Formula & Space group & Theory & Density of states within about 0.2 eV of the Fermi level [states/eV per atom] & Mean Fermi velocity [10⁵ m/s] \\
\hline
NiSi & Pmmn & DFT-r2SCAN & 0.255 & 6.160 \\